[HSE06] ferroelectric orthorhombic zirconium oxide, F interstitial (remark: this charge state isn't settled): shortest F–Zr separation, defect charge +3 = 2.14 angstrom